| Formula | Symmetry | Case | Method | Remark | Result |
|---|---|---|---|---|---|
| Ruddlesden-Popper strontium orthotitanate | - | Cd atom occupying a Sr lattice site, sublattice concentration 1/10 | DFT (PBEsol) | - | unit cell dimension a 3.872 Å; length of lattice vector c 12.41 Å; mean distance between the dopant and its 9 nearest neighbours 2.668 Å; atomic volume change ΔΩ/Ω_0 -0.625 % |
| Ca2ZnO3 | Cmc2_1, No. 36 | - | hybrid DFT (HSE06) | - | unit cell dimension a 11.26 Å; b lattice parameter 6.488 Å; length of lattice vector c 4.850 Å; crystal density 3.629 g cm⁻³; mean nearest-neighbor separation 2.063 Å; shortest interatomic distance d_min 1.950 Å |
| Sn4Si4C3Ge5 | P1, No. 1 | Sb atom occupying a Si lattice site (site 1 of 4), sublattice concentration 1/8 | DFT (r2SCAN) | - | unit cell dimension a 3.890 Å; b lattice parameter 8.636 Å; length of lattice vector c 10.13 Å; mean distance between the dopant and its 4 nearest neighbours 2.549 Å; atomic volume change ΔΩ/Ω_0 2.693 % |
| Mg2Sc6C | Fm-3m, No. 225 | - | DFT (r2SCAN) | - | unit cell dimension a 9.241 Å |
| In2Ga3Al3Sb8 | P1, No. 1 | Sn atom occupying a Sb lattice site (site 6 of 8), sublattice concentration 1/16 | DFT (r2SCAN) | - | unit cell dimension a 4.408 Å; b lattice parameter 7.603 Å; length of lattice vector c 15.23 Å; mean distance between the dopant and its 4 nearest neighbours 2.674 Å; atomic volume change ΔΩ/Ω_0 -0.064 % |
| CrCo5 | - | film, in (100) orientation,, thickness ≈ 7 Å, indexed as {110} in the underlying cubic cell | DFT (PBEsol) | doubtful | unit cell dimension a 3.447 Å; b lattice parameter 4.890 Å; mean nearest-neighbor separation 2.358 Å; geometric thickness (center to center of the outermost atoms) 5.912 Å |
| Sr7H12Cl2 | P-6 | - | DFT (r2SCAN) | - | unit cell dimension a 9.967 Å; length of lattice vector c 3.934 Å |
| Nb2Ir9Rh | P4/mmm, No. 123 | Au atom occupying an Ir lattice site (site 2 of 4), 5.56% Au-doped | DFT (r2SCAN) | - | unit cell dimension a 3.886 Å; length of lattice vector c 11.70 Å; mean distance between the dopant and its 12 nearest neighbours 2.792 Å; atomic volume change ΔΩ/Ω_0 0.813 % |
| PdAuSnBi | P3m1, No. 156 | - | DFT (r2SCAN) | - | unit cell dimension a 4.321 Å; length of lattice vector c 5.655 Å; crystal density 11.46 g cm⁻³; mean nearest-neighbor separation 2.785 Å; shortest interatomic distance d_min 2.754 Å |
| cubic Hf3N4 | I-43d | Mg substituting for Hf, 1 in 24 | DFT (r2SCAN) | - | unit cell dimension a 6.704 Å; mean distance between the dopant and its 8 nearest neighbours 2.370 Å; atomic volume change ΔΩ/Ω_0 -0.091 % |
| HfO2 (hafnium dioxide) | Pca2_1, No. 29 | - | DFT (r2SCAN) | - | unit cell dimension a 5.247 Å; b lattice parameter 5.030 Å; length of lattice vector c 5.059 Å |
| Cu8GaAl2 | P-1, No. 2 | - | DFT (r2SCAN) | - | unit cell dimension a 3.721 Å; b lattice parameter 5.849 Å; length of lattice vector c 6.725 Å |
| GeC (germanium carbide) | Cmc2_1, No. 36 | - | DFT (r2SCAN) | - | unit cell dimension a 3.230 Å; b lattice parameter 5.592 Å; length of lattice vector c 15.86 Å; crystal density 5.888 g cm⁻³; mean nearest-neighbor separation 1.978 Å; average distance d_avg from Ge to the 4 nearest atoms 1.979 Å |
| Ge2Si | P-3m1, No. 164 | Al atom occupying a Ge lattice site (site 1 of 4), sublattice concentration 1/24 | DFT (r2SCAN) | - | unit cell dimension a 3.962 Å; length of lattice vector c 19.32 Å; mean distance between the dopant and its 4 nearest neighbours 2.437 Å; atomic volume change ΔΩ/Ω_0 0.474 % |
| SrAu2SnS4 | I222, No. 23 | - | DFT (r2SCAN) | - | unit cell dimension a 6.520 Å; b lattice parameter 7.677 Å; length of lattice vector c 8.258 Å; crystal density 5.853 g cm⁻³; mean nearest-neighbor separation 2.424 Å; shortest interatomic distance d_min 2.318 Å |
| rutile VO2 | P42/mnm | W substituting for V, 12.5% W | DFT (r2SCAN) | - | unit cell dimension a 4.583 Å; length of lattice vector c 2.882 Å; mean distance between the dopant and its 6 nearest neighbours 1.921 Å; atomic volume change ΔΩ/Ω_0 3.321 % |
| D88 Zr5Si3 | - | Ru atom occupying a Zr lattice site (8-fold site), 5% Ru-doped | DFT (r2SCAN) | - | unit cell dimension a 7.946 Å; length of lattice vector c 5.526 Å; mean distance between the dopant and its 8 nearest neighbours 2.714 Å; atomic volume change ΔΩ/Ω_0 -2.063 % |
| Ta4WRu3 | I4/mmm, No. 139 | - | DFT (r2SCAN) | - | unit cell dimension a 4.495 Å; length of lattice vector c 12.64 Å |
| tetragonal magnesium orthotitanate | - | Bi atom occupying a Ti lattice site, sublattice concentration 1/4 | DFT (r2SCAN) | - | unit cell dimension a 6.060 Å; length of lattice vector c 8.531 Å; mean distance between the dopant and its 6 nearest neighbours 2.204 Å; atomic volume change ΔΩ/Ω_0 4.589 % |
| Al2Se3 | I41md | - | DFT (r2SCAN) | - | unit cell dimension a 7.094 Å; length of lattice vector c 11.07 Å |
| SrWO4 (strontium tungstate) | C2/c, No. 15 | Re atom occupying a W lattice site, sublattice concentration 1/4 | hybrid DFT (HSE06) | - | unit cell dimension a 5.449 Å; length of lattice vector c 12.01 Å; mean distance between the dopant and its 4 nearest neighbours 1.776 Å; atomic volume change ΔΩ/Ω_0 0.184 % |
| LaPd2Ga | R-3m, No. 166 | - | DFT (r2SCAN) | - | unit cell dimension a 4.414 Å; length of lattice vector c 14.74 Å |
| HfZr2N2O3 | Cm, No. 8 | - | DFT (r2SCAN) | - | unit cell dimension a 10.60 Å; b lattice parameter 4.037 Å; length of lattice vector c 10.59 Å |
| Cd2Sn2PAs3 | C2 | Tl substituting for Cd, 1 in 8 | DFT (r2SCAN) | - | unit cell dimension a 13.37 Å; b lattice parameter 6.136 Å; length of lattice vector c 6.110 Å; mean distance between the dopant and its 4 nearest neighbours 2.723 Å; atomic volume change ΔΩ/Ω_0 1.526 % |